Simulation summary

* wurtzite GaN (P63mc), Mg on Ga's site next to Mn on Ga's site, charge -1, spin 2, about Cs symmetry, nucleus: Ga with 4 N at 1.92 to 1.96 Å, 3.18 Å from the atom with the most spin, mean of 2 alike: HSE06 (remark: the isotropic part lacks core polarization) smallest-magnitude principal value of the ⁶⁹Ga hyperfine tensor 23.7 MHz, ⁶⁹Ga principal hyperfine coupling constant (second largest in magnitude) 24.2 MHz, largest-magnitude principal value of the ⁶⁹Ga hyperfine tensor 28.7 MHz